Computed values

beta-tridymite silica [P6$_{3}$/mmc, no. 194], external pressure of 4 GPa by PBE0@PBE => computed band gap E$_{g}$ 8.03 eV; vs observed: SiO2 (phase not stated) at ambient pressure: band gap = 9.0 eV (300 K)
trigonal ReRu [P3m1, no. 156], +3% isotropic strain within the (0001) plane by WC => computed band gap E$_{g}$ 0.00 eV
h-MgO [P63/mmc] by SCAN => computed band gap E$_{g}$ 4.10 eV; vs observed: MgO (rocksalt, Fm-3m): band gap = 7.5 eV (direct)
hexagonal MgZnO$_{2}$ [P$\bar{6}$m2, no. 187] by GGA-PBEsol => computed band gap E$_{g}$ 1.16 eV; vs observed: Mg0.5Zn0.5O (alloy): band gap = 4.5 eV (film, metastable solid solution)
Bi2Sb4Se2Te7 [C2/m], +1.6% uniaxial strain along [010] by TPSS => computed band gap E$_{g}$ 0.00 eV
hexagonal close-packed thulium, -3% uniaxial deformation along [11$\bar{2}$0], cell otherwise fixed by GGA-PBEsol => computed band gap E$_{g}$ 0.00 eV; vs observed: unstrained Tm (P63/mmc): band gap = 0 eV (a metal, no gap)
gallium selenide, atomically thin sheet by GGA-PBEsol => computed band gap E$_{g}$ 2.10 eV
Ni3In2PBr [R3m], +2% biaxial strain in the (0001) plane, other dimensions held by GGA-PBEsol => computed band gap E$_{g}$ 0.00 eV
hexagonal AlB$_{5}$Sb$_{6}$ [P$\bar{6}$2m, no. 189] by PBE+D3(BJ) => computed band gap E$_{g}$ 0.00 eV
ε-indium(III) sulfide by HSE06@PBE => computed band gap E$_{g}$ 1.08 eV; vs observed: In2S3 (β, I41/amd): band gap = 2.1 eV (indirect)
orthorhombic WTiO$_{4}$ [Cmmm, no. 65], uniaxial strain ε = +1% along [001] by LAK => computed band gap E$_{g}$ 0.00 eV
orthorhombic aluminum oxyfluoride [Pmmn, no. 59] by HSE06@PBE => computed band gap E$_{g}$ 7.39 eV
rhombohedral CaAgScN$_{2}$ [R3m, no. 160], in the unit cell of CaTlScN$_{2}$ by GGA-PBE => computed band gap E$_{g}$ 0.00 eV
Al3AsSb2 [Imm2] by r2SCANh => computed band gap E$_{g}$ 1.90 eV
La2Ge [P63/mmc] by GGA-PBE => computed band gap E$_{g}$ 0.00 eV
trigonal Ti$_{2}$Se$_{3}$Te [P$\bar{3}$m1, no. 164], in the unit cell of Hf$_{2}$Se$_{3}$Te by PBE+D3(BJ) => computed band gap E$_{g}$ 0.00 eV
TiPtZn2 [Fm-3m] by r²SCAN => computed band gap E$_{g}$ 0.00 eV
wurtzite aluminum antimonide, +2.4% (0001) biaxial strain, out-of-plane dimension fixed by PBEsol+SOC => computed band gap E$_{g}$ 0.39 eV; vs observed: unstrained AlSb (zincblende, F-43m): band gap = 1.65 eV
monoclinic NbPtSe$_{4}$ [P2$_{1}$/m, no. 11] by DFT-LDA => computed band gap E$_{g}$ 0.00 eV
MoCrS2Se2 [P3m1], +2.4% biaxial strain in the (0001) plane, other dimensions held by rev-vdW-DF2 => computed band gap E$_{g}$ 0.00 eV
tetragonal lead bromide iodide [P4/nmm, no. 129] by PBE0 => computed band gap E$_{g}$ 2.85 eV
Cu2O [Pn-3m], -3% uniaxial strain along [111] by GGA-PBE => computed band gap E$_{g}$ 0.40 eV; vs observed: unstrained Cu2O (Pn-3m): band gap = 2.1 eV (298 K)
trigonal HfSiC$_{2}$ [P3m1, no. 156], in the unit cell of TiSiC$_{2}$ by HSE => computed band gap E$_{g}$ 1.82 eV
alpha-PbF2 [Pnma] by HSE06@PBE => computed band gap E$_{g}$ 5.51 eV; vs observed: PbF2 (CaF2 type, Fm-3m): band gap = 5.0 eV (approximate)